monoclinic InBNP (space group Cm, no. 8) by PBE+D3(BJ) => density of states within about 0.2 eV of the Fermi energy 0.332 states/eV per atom, average Fermi velocity 4.821 10⁵ m/s
tetragonal SrTi2ZrO6 (space group P4/mmm, no. 123) by PBEsol => D_calc 5.416 g/cm^3, mean NN distance 2.059 angstrom, cell length a 3.856 angstrom, unit-cell edge length c 7.642 angstrom, Zr-site bond length averaged over the 12 nearest neighbours 2.626 angstrom
trigonal SnSi3Ge4 (space group P3m1, no. 156) by PBE => density of states within about 0.2 eV of the Fermi energy 0.093 states/eV per atom
TlInS2-II, shear strain of +2.25% between the [0001] and [11-20] directions by PBEsol => energy relative to the unstrained structure 0.947 meV/atom, shearing stress 0.617 GPa
tetragonal W4VN5 (space group I4/m, no. 87) by r2SCAN => net spin moment 0.2 Bohr magnetons per atom
hexagonal B4N3P (space group P-6m2, no. 187) by GFN1-xTB (tight binding) (remark: doubtful: it relaxed to a cell whose proportions differ from the given one's by over 8%) => mean atomic volume 10 Å³ per atom
WMoS2Se2 (space group P-6m2), -1.5% biaxial strain in the (0001) plane by PBE+D3(BJ) => mean atomic volume 18 Å³ per atom
tetragonal Pb2TiHfO6 (space group P4mm, no. 99) by SevenNet-0 (machine-learned potential) => ΔEf -2.5 eV per atom
Cs2MnVF8 (space group P2/c) by r2SCAN => net spin moment 0.5 Bohr magnetons per atom
ZrMoCN (space group P3m1) by MACE-MPA-0 (machine-learned potential) => mean atomic volume 12 Å³ per atom
trigonal Al3PAs2 (space group P3m1, no. 156) by PBEsol (remark: without LO-TO splitting) => highest optical phonon frequency at Γ 426 cm⁻¹
tetragonal K2FCl (space group P4/mmm, no. 123) by LDA => mean atomic volume 24 Å³ per atom
scheelite-type NaO4I (space group I41/a, no. 88) by MACE-MPA-0 (machine-learned potential) => lowest zone-center optical phonon frequency (negative if imaginary) 77.96 cm⁻¹
K5AgTe3 (space group P-62m) by PBEsol => D_calc 2.974 g/cm^3, mean NN distance 3.120 angstrom, cell length a 9.387 angstrom, unit-cell edge length c 5.021 angstrom, mean first-shell distance at the Te site 2.740 angstrom
monoclinic HfNbC2 (space group C2/c, no. 15) by PBE => mean atomic volume 12 Å³ per atom
tetragonal HoAgSe2 (space group I41/amd, no. 141) by PBEsol => largest atomic spin magnetic moment 3.658 Bohr magnetons